crystal; space group; case; method; remark; result
calcium and germanium co-doped zinc blende GaN, 25 at.% Ca and 25 at.% Ge on the cation sublattice; -; zero pressure, one Ga24Ca12Ge12N48 SQS; HSE06 on r²SCAN+rVV10 geometries; this method missed its lab check; calculated bandgap (counting any defect levels) 1.73 eV
H-terminated Si(111) (apart from the reaction site); -; band of the umbrella of SiH3 bonded to Si (2 modes per cell) at the reacting site after the step Si2H6(g) → SiH3* + SiH3* (at two neighbouring top atoms (bare Si and bare Si)), cell area 1.2 nm²; GGA-PBEsol; "not checked against measurements; the product may have lower forms; rough, from few k-points"; IR band intensity per simulation cell (sum over both field directions parallel to the surface) 0.1 km/mol
bare Cu(111); -; reaction TaCl5 → TaCl4* + Cl* (dissociative adsorption), 0.88 nm² cell; RPBE//r²SCAN+rVV10; r2SCAN+rVV10 missed its lab check on barriers; "surface reaction barrier from the adsorbed reactant, E_act 0.21 eV; transition state energy with respect to the isolated reactants 1.12 eV; Ea,rev 0.31 eV; energetic span of the reaction path (largest rise from any state to a later one) 1.12 eV"
reaction Ru(C2H5)Cp(CO)2* → Ru(C2H5)Cp(CO)* + CO* on Ru(0001) precovered with 10.1 O per nm²; -; surface cell area 1.59 nm²; RPBE//rev-vdW-DF2; any barrier to entering the layer is left out; transition-state level on the energy profile, with the gas-phase reactant as zero 1.73 eV
aqueous species Zr(C2H4NO2)(OH)(H2O)4²⁺; -; "pentagonal bipyramidal, singlet, ligand bound by 1 O on N and 1 carbonyl O, protonated at amide N; ligand, in any protonation state: acetohydroxamate"; ωB97M-V/SMD//B3LYP-D4 with 12 explicit outer waters; -; net IAO charge on the outer-sphere waters 0.63 e
Zn2SnO4 (P4122) with 12.5% Ta substitution for Zn (3.1×10²¹ cm⁻³); -; charge-neutral periodic doping, site bonded to 6 oxygen atoms, cell fixed to the undoped r2SCAN lattice, dopant site symmetry 1, no spin-orbit interaction; HSE06 on r²SCAN geometries; not checked against measurements; "energy of the lowest majority-spin VBM-derived level relative to the undoped VBM -0.234 eV; share of the majority-spin VBM spectral weight carried by the lowest split level 11 %; doping-induced shift of the second-lowest level of the split valence band edge (majority spin) -0.098 eV; share of the valence-band-edge spectral weight in its second-lowest split component (majority spin) 7 %; shift on doping of the third level from the bottom of the split valence band edge, spin majority -0.046 eV; SW of the third-lowest valence-band-edge sublevel, majority spin 44 %"
SiH3CH3(a) → SiH2CH3(a) + H(a) on Si-terminated NbSi2(10-12) predosed to a coverage of 16.3 F atoms/nm²; -; surface cell area 1.53 nm²; RPBE//rev-vdW-DF2; "the surface itself rearranges; it may split as it lands; the layer has a lower arrangement that the search missed; the layer rearranges into a higher form than its reference, and a lower one may exist; may include a further rebuilding of the surface; the reactant is unbound in this method, so this means little"; activation energy from the adsorbed reactant 2.18 eV
amorphous mixed oxide of indium, gallium and zinc in the atomic proportions 3:1:1; -; "O atom (neighbours In at 2.11 Å (which has 6 O), In at 2.11 Å (5 O), In at 2.17 Å (6 O), In at 2.58 Å (4 O); 3.72 Å from the defect) at an O vacancy holding one H (charge -1; as H on metal; the missing O was bonded to 2 In and 2 Zn; nearest metals Zn at 1.9 Å, In at 2.2 Å, In at 2.3 Å, Zn at 2.3 Å and Zn at 3.0 Å)"; LAK on r²SCAN geometries; "such values missed their lab check; a learned potential made the glass; it may ionize in a larger cell; metals trap two of the electrons, and in HSE06 such forms are almost never as stable as charge +1"; "¹⁷O quadrupole coupling C_Q (eQV_zz/h) -1.36 MHz; electric-field-gradient (EFG) asymmetry η 0.44"
α-cristobalite SiO2(101) with 2.4 OSiMe3 and 2.4 OH per nm²; -; one impact of a neutral 25 eV Ar atom, incident along the normal, aimed at a point 0.1 Å from the highest Si atom, on a line that passes 0.87 Å from H 2.2 Å above the top and 1.28 Å from C 1.2 Å above the top, slab at 0 K, depths below the host's highest atom, negative above it; r²SCAN molecular dynamics; "the total energy wasn't well conserved; one trajectory, not a mean"; "ΔPE at 1.2 fs 0.00 eV; ΔPE at 7.1 fs 0.07 eV; ΔPE at 13 fs 0.69 eV; ΔPE at 19 fs 2.72 eV; ΔPE at 26 fs 3.47 eV; ΔPE at 33.1 fs 6.21 eV"
the reaction Ir(acac)3* → Ir(CH3C(O)CC(CH3)O)(acac)2* + H* on Ir(211) precovered with 4.4 Al per nm²; -; 1.82 nm² cell, acac: acetylacetonate; r²SCAN+rVV10//rev-vdW-DF2; the same calculation in rev-vdW-DF2 missed its lab check on clean surfaces' barriers; "activation energy from the adsorbed reactant 0.34 eV; transition-state level on the energy profile, with the gas-phase reactant as zero -3.44 eV"
monoclinic ZrO2; P21/c; Hf on Zr's site next to interstitial O, charge +2, atom: Zr with 8 O at 2.05 to 2.29 Å, 2.3 Å from the defect; r²SCAN ΔSCF; such values missed their lab check, which had only other elements; "change in zirconium 3d binding energy from its perfect-crystal value 0.63 eV; initial-state contribution to the Zr 3d core-level shift relative to the perfect crystal 0.64 eV; final-state term of the Zr 3d CLS (referenced to the defect-free bulk) -0.01 eV"
an O vacancy with added H near the interface of amorphous Al2O3 on amorphous SiO2; -; 2.1 Å into the amorphous Al2O3 from interface 1; TASK; "one site in one model; a metastable level in HSE06; the defect moves or rebonds away from this site; includes a wider rearrangement of the stack; the same calculation in HSE06 missed its lab check"; (0/-1) charge transition level above the a-Al2O3 VBM 3.38 eV